the learned potential PET-OMATPES, at its own relaxed structure and not DFT's predicts that Al2Co3Y (space group P6/mmm, no. 191) has a MLIP-relaxed volume of 14.54 Å^3/atom, a MLFF-predicted E_form after MLFF relaxation of -0.323 eV/atom and a ML-potential decomposition energy (negative if stable, all structures relaxed with the same potential) of 104 meV atom⁻¹. the learned potential PET-MAD, at its own relaxed structure and not DFT's predicts that Nb4CuSiTe8 (space group I-4, no. 82) has a MLIP-relaxed volume of 29.65 Å^3/atom, a MLFF-predicted E_form after MLFF relaxation of -0.294 eV/atom and a ML-potential decomposition energy (negative if stable, all structures relaxed with the same potential) of 256 meV atom⁻¹.